LaYAl2O6 in I-42m (under uniaxial strain of +1.6% in the [100] direction) was studied in PBE, where its electron effective mass m* equals 0.66 m_0.

GeSiO4 in P21/c (-1.5% uniaxial strain along [001]) was studied in PBEsol, where its electron effective mass m* equals 0.36 m_0.